{"formula": "a Σ13(510) grain boundary in Cu with S in hole 1", "xc": "PET-MAD (a learned potential)", "segregation energy per defect [eV]": -0.552, "boundary energy [J/m²]": 0.658, "excess volume [Å]": 0.674}